At the r2SCAN+rVV10 level, CsRbSnS3 (space group C2/m, No. 12) shows a number of electrons in occupied 5p states per Cs atom of 6.0, a centre of gravity of the occupied Cs 5p states with respect to the top of the valence band of -7.25 eV, a number of electrons in occupied 4p states per Rb atom of 6.0, a centre of gravity of the occupied Rb 4p states with respect to the top of the valence band of -9.72 eV, a number of electrons in occupied 5s states per Sn atom of 1.1 and a centre of gravity of the occupied Sn 5s states with respect to the top of the valence band of -7.73 eV.